First-principles data

r²SCAN gives the Mg-Pt-Al compound MgPtAl (P-62m) a bulk modulus of 120 GPa.
r²SCAN predicts that MgVRh (P4/nmm) has a colour CIELAB (L*) of 83, a colour CIELAB (a*) of 3, a colour CIELAB (b*) of 3 and a colour CIELAB (C*) of 5.
r²SCAN predicts that PbZrS$_{3}$ (lead zirconium sulfide) (Pnma) has an electron mass (along b) of 0.34 m_e, an electron mass (along a) of 4.9 m_e and an electron mass (along c) of 5.5 m_e.
r²SCAN gives Sr3Ga4Ge4 (C2/m) an elastic constant (C11) of 105 GPa, an elastic constant (C12) of 37.0 GPa, an elastic constant (C13) of 26.3 GPa, an elastic constant (C22) of 106 GPa, an elastic constant (C23) of 30.3 GPa and an elastic constant (C33) of 78.1 GPa.